LDA run on corundum-type V2O3, biaxially strained by +0.5% in the (11-20) plane finished: magnetic moment = 0.45 Bohr magnetons per atom
r2SCAN run on V5TaO12 (No. 12) finished: magnetic moment = 0.33 Bohr magnetons per atom
AM05 run on FeNaH3 (No. 194), ++−− spin pattern finished: magnetic moment = 0.00 Bohr magnetons per atom
LDA run on NiCo6In (P4/mmm), on the lattice of NiCo6Al finished: magnetic moment = 1.06 Bohr magnetons per atom
HSE06 run on V2LuO6 (No. 12) finished: magnetic moment = 0.11 Bohr magnetons per atom
HSE06 run on V2CrTe4 (No. 12) finished: magnetic moment = 0.29 Bohr magnetons per atom
BEEF-vdW run on Rh2O3(II)-type Fe2O3 (No. 60) finished: magnetic moment = 1.56 Bohr magnetons per atom; vs expt.: Fe2O3 (γ): saturation moment per atom 0.46 μB (0 K)
HSE06 run on Ru5CrSi4 (No. 123) (remark: not the ground state) finished: magnetic moment = 0.27 Bohr magnetons per atom
MGGAC run on Ag2Au6Mn (No. 12), +2.4% (100) biaxial strain, out-of-plane dimension fixed finished: magnetic moment = 0.50 Bohr magnetons per atom
HSE03 run on VSnTeS2Se (Cm) finished: magnetic moment = 0.24 Bohr magnetons per atom
WC run on PuAl2 (Fd-3m) (remark: not the ground state) finished: magnetic moment = 1.83 Bohr magnetons per atom
BEEF-vdW run on U2N2Te (No. 139), +1.8% shear deformation between [100] and [001] finished: magnetic moment = 0.80 Bohr magnetons per atom